According to r2SCAN+rVV10 on rev-vdW-DF2 geometries, an ordered monolayer of the amine C8H19N (R-NH2 → RNH2*, R = octyl) on bare Co(0001) (4.76 molecules per nm², 1 per cell) (remark: not checked against measurements; uncertain by about 0.2 μB) has a change in the ferromagnetic slab's spin moment on coating of 0.0 μB per molecule.